r2SCAN predicts that the (010) facet of gamma-lithium iodate (O-terminated, with O beneath) has a displacement of surface oxygen atoms away from the middle of the slab of -0.51 Å. r2SCAN with HSE06 band edges gives substitutional Ni on the Sn site in SnCdCu$_2$Se$_3$S in #8 an unpaired electron count at charge 0 of 0.00 and an unpaired electron count at charge -1 of 3. HSE06 predicts that substitutional Mg on the Ga site in AlGa$_2$Sb$_3$ in #119 has a (-/0) CTL above the VBM of 0.02 eV and a (-/0) CTL below the CBM of 1.16 eV. HSE06 gives the (010) facet of SnMgAsP in #9 (Mg-terminated, with SnAsP beneath, from the bulk band edges) an E$_{vac}$ − E$_{VBM}$ of 5.62 eV. r2SCAN with HSE06 band edges gives substitutional F on the O site in Li$_3$NaSiO$_4$ in #88 (16f site, fractional coordinates 0.05, 0.42, 0.7) a full width at half maximum of the emission band at 300 K for hole capture at charge -1 of 0.89 eV. r2SCAN+rVV10 with HSE06 band edges gives substitutional Sn on the As site in Ca$_4$As$_3$ in #55 (Wyckoff position 4f (0, 0.5, 0.12), growth conditions most favorable for the defect) (remark: further charges may be stable) an E$_f$(q = 0, E$_F$ = E$_{VBM}$) of 0.72 eV and an E$_f$(q = -1, E$_F$ = E$_{VBM}$) of 0.94 eV. r2SCAN with HSE06 band edges gives substitutional In on the Hf site in monoclinic hafnium(IV) oxide in #14 (remark: further charges may be stable) a 300 K emission peak width (FWHM) for capture of a CBM electron by the 0 charge state of 0.65 eV. HSE06 gives substitutional Cl on the O site in Hg$_2$GeO$_4$ in #70 a (0/+) CTL above the VBM of 2.24 eV and a (0/+) CTL below the CBM of 0.04 eV. r2SCAN gives Ca and Ru on each other's sites in Ru$_6$Ca$_4$O$_{19}$ in #197 (charge: 0) (remark: ends as another defect, in which an exchanged atom lies far from the site that it was given) an energy cost of swapping two nearby atoms of 4.23 eV. r2SCAN predicts that the (111) facet of Ru$_3$ScC in #221 (C-terminated, with ScRu$_3$ beneath and, on the other side, ScRu$_3$-terminated, with C beneath) has a mean surface energy γ of 2.58 J m-2 and an average isotropic surface stress (positive = tensile) of 2.2 N/m. r2SCAN+rVV10 with HSE06 band edges predicts that a vacancy on the P sublattice in AgP$_{15}$ in #2 (2i, frac. coords. 0.37 0.55 0.63, growth conditions minimizing the defect's E$_{form}$) (remark: further charges may be stable) has an E$_f$(q = +1, E$_F$ = E$_{VBM}$) of 0.79 eV, an E$_f$(q = 0, E$_F$ = E$_{VBM}$) of 1.75 eV and an E$_f$(q = -1, E$_F$ = E$_{VBM}$) of 2.69 eV. r2SCAN with HSE06 band edges predicts that Al on Hf's site in Sr6CaHf(BO3)6 in R-3 (remark: further charges may be stable) has a ZPL energy for electron capture by the 0 charge state of 4.92 eV, a reorganization energy for electron capture by the q = 0 defect of 1.41 eV, a mean phonon energy ħω for electron capture at q = 0 of 79 meV, a lower-bound estimate of the Huang–Rhys parameter S for electron trapping in charge state 0 of 17.8, a configuration-coordinate crossing-point barrier for electron capture by the 0 charge state of 2.18 eV and a PL peak position for radiative electron capture by the 0 charge state of 3.51 eV.